DFT results

harmonic transition-state theory on RPBE//rev-vdW-DF2 run on HCOOH* decomposition to HCOO* + H* over Ru(0001) in the presence of coadsorbed ethylcyclopentadienyl (EtCp) at 1.9 nm⁻², cell cross-section 1.59 nm^2 (remark: any barrier to entering the layer is left out) finished: log10 of the reaction probability per collision from the gas (300 °C, if the layer doesn't block it) = -5.3
harmonic transition-state theory on RPBE//rev-vdW-DF2 run on reaction Ir(EtCp)(cod)* → Ir(cod)* + (EtCp)* on Ir(111) precovered with 0.6 (EtCp) per nm², 1.61 nm² cell, cod: 1,5-cyclooctadiene (remark: a lower path, on which other bonds change too, may exist; any barrier to entering the layer is left out; the saddle is mainly another motion than the bond's breaking; may be too fast, as any rise to the separated fragments isn't counted) finished: log10 of the reaction probability per collision from the gas (300 °C, if the layer doesn't block it) = -22.5
harmonic transition-state theory on r2SCAN+rVV10//rev-vdW-DF2 run on dissociation of adsorbed Al(CH3)3 into adsorbed Al(CH3)2 and CH3 on Al-terminated θ-CuAl2(001) with 1.6 preadsorbed acetylacetonate ligands per nm², 1.83 nm² cell, acac: acetylacetonate (remark: the same calculation in rev-vdW-DF2 missed its lab check on clean surfaces' barriers; may be too fast, as any rise to the separated fragments isn't counted) finished: log10 of the reaction probability per collision from the gas (300 °C, if the layer doesn't block it) = 0.0
harmonic transition-state theory on rev-vdW-DF2 run on reaction Mo((CH3)3CN)2(N(CH3)2)2* → Mo(CH3C(CH2)(CH3)N)((CH3)3CN)(N(CH3)2)2* + H* on Mo(110) precovered with 11.4 Si per nm², cell cross-section 1.75 nm^2 (remark: this method missed its lab check on clean surfaces' barriers; may be too fast, as any rise to the separated fragments isn't counted) finished: log10 of the reaction probability per collision from the gas (300 °C) = -1.4